Computed values

rhombohedral Ti2ZnMgO6 [R3, #146] by DFT (PBE) => calculated band gap E_g 3.24 eV
orthorhombic Al5P3As2 [Imm2, #44] by DFT (r2SCAN) => calculated band gap E_g 1.67 eV